We ran transition-state theory on rev-vdW-DF2//r²SCAN+rVV10 (no better than guessing on published processes) on the initial uptake of HfCl4 after the inhibitor 1-octanethiol (100 Pa; a full layer wherever it stays) on pair of bare Cu(111) and, as its reference, amorphous SiO2 with 4.1 OH/nm² (partial pressure of the precursor: 10 Pa) (remark: this method missed its lab check on sticking probabilities; first steps on ideal surfaces, not a film's selectivity; one patch of a glass that a learned potential made; the slab has a lower form; this approach missed its lab check on selectivity; uptake on Cu(111) is rough) and found that its log10 of the Cu(111)/SiO2 uptake rate ratio at 150 °C is -44.3 and its log10 of the Cu(111)/SiO2 uptake rate ratio at 250 °C is -36.1.